AgSn4Sb5 (I4/mmm), neutral Sb vacancy (next to 4 Ag and 2 Sn), 50-atom cell, from the pure elements by optB88-vdW (remark: doubtful: it includes the strain energy of another functional's geometry) → formation enthalpy 0.3 eV
Ti5TaSb2 (P-4m2), neutral tantalum antisite on the antimony site (TaSb), 32-atom cell, μi = μi(pure element) by r²SCAN → formation enthalpy 1.1 eV